Calculated properties

With r²SCAN+rVV10, we obtain for TaTe$_{3}$ (Cmcm, No. 63) an enthalpy of formation of -0.3 eV per atom.

Calculations on CdZn3Ni36O40 (P-1) with HSE06 yield a calculated energy band gap of 3.9 eV.

With r²SCAN+U ΔSCF, scaled to measurement, we obtain for Gd$_{2}$SiO$_{5}$ (P2$_{1}$/c, No. 14) an estimated E$_{abs}$ (Ce³⁺, lowest 4f→5d) of 3.33 eV.

Calculations on ZnBe$_{2}$Te$_{3}$ (Cc, No. 9) with optB86b-vdW yield a cell volume per atom of 24 A^3/atom.

With r2SCAN, we obtain for Rh$_{2}$Ge$_{3}$ (P6$_{3}$/mmc, No. 194) a mass per unit volume of 8.55 g/cm³, an energy relative to competing phases of 97 meV atom⁻¹, a cohesion energy of 4.85 eV per atom and a DOS(E$_{F}$) of 0.30 per eV per atom.

With r2SCAN, we obtain for the (10-11) Hf$_{3}$Co$_{8}$Cu surface (R3m, No. 160) a surface formation energy of 2.4 J/m².

Calculations on ordered Bi$_{2}$Se$_{1.5}$S$_{1.5}$ (Pmc2$_{1}$, No. 26) with HSE06 yield a calculated E$_{g}$^dir of 1.68 eV and a calculated electronic band gap E$_{g}$ with SOC included of 1.11 eV.

Calculations on CeMgGa$_{3}$ (I-4m2, No. 119) with r²SCAN+rVV10 yield a modulus of rigidity (G) of 41 GPa and a Young modulus of 103 GPa.

With r²SCAN+rVV10, we obtain for RuAsTe (P2$_{1}$/c, No. 14) a cell volume per atom of 20 A^3/atom.

With r2SCAN, we obtain for the (010) orthorhombic perovskite CaTaO$_{2}$N surface an ionization energy of 4.4 eV.

Calculations on LaGd$_{15}$Cu$_{16}$O$_{48}$ (R32, No. 155) with r²SCAN+U yield a mass per unit volume of 8.14 g/cm³ and an energy relative to competing phases of 83 meV atom⁻¹.

Calculations on Ag$_{8}$Hg$_{3}$Sn$_{4}$NbSe$_{16}$ (P1, No. 1) with HSE06 yield a calculated E$_{g}$^dir of 0.61 eV.